Calculated properties

Within HSE06, Cr adatom on freestanding monolayer 1T-HfS2 (remark: such sites, shapes and spins missed their lab check) is found to have an elevation of the chromium atom above the sheet's outer plane of atoms with charge +1 of 1.09 Å, a Bader partial charge on the Cr atom, cell charge +1 of 0.93 e, a N_↑ − N_↓ (q = 0) of 4 μB, a d(Cr–S) to the nearest neighbour at q = 0 of 2.37 Å, an elevation of the chromium atom above the sheet's outer plane of atoms with charge 0 of 1.01 Å and a Bader partial charge on the Cr atom, cell charge 0 of 0.91 e.